Simulation summary

With DFT-r2SCAN, we obtain for BaMg2Pd2Ga2 (R-3m) a minimum Pd–Ga interatomic distance of 2.63 Å, a minimum Mg–Pd interatomic distance of 2.66 Å and a minimum Ba–Ga interatomic distance of 3.47 Å.
Calculations on Mg₃SeO₆ (R3̄) with DFT-r2SCAN yield a minimum Se–O interatomic distance of 1.80 Å and a minimum Mg–O interatomic distance of 2.03 Å.
With r²SCAN+rVV10, we obtain for BaAcSbTe (R3m) a minimum Ac–Sb interatomic distance of 3.32 Å, a minimum Ac–Te interatomic distance of 3.45 Å and a minimum Ba–Sb interatomic distance of 3.49 Å.
With r²SCAN+rVV10, we obtain for LaIrSb₂ (Cmmm) a minimum Ir–Sb interatomic distance of 2.66 Å and a minimum La–Ir interatomic distance of 2.93 Å.
Calculations on rhombohedral Ca₃SiO₅ with DFT-r2SCAN yield a minimum Si–O interatomic distance of 1.61 Å and a minimum Ca–O interatomic distance of 2.30 Å.
Calculations on Hf₂TaInC₂ (P6₃/mmc) with DFT-r2SCAN yield a minimum Hf–C interatomic distance of 2.22 Å, a minimum Ta–C interatomic distance of 2.29 Å and a minimum Hf–In interatomic distance of 3.12 Å.
With DFT-r2SCAN, we obtain for PdPtSb₂ (P3̄m1) a minimum Pt–Sb interatomic distance of 2.74 Å and a minimum Pd–Sb interatomic distance of 2.79 Å.
Calculations on SrTi₃Bi₄ (Fmmm) with r²SCAN+rVV10 yield a minimum Ti–Bi interatomic distance of 2.88 Å and a minimum Sr–Bi interatomic distance of 3.34 Å.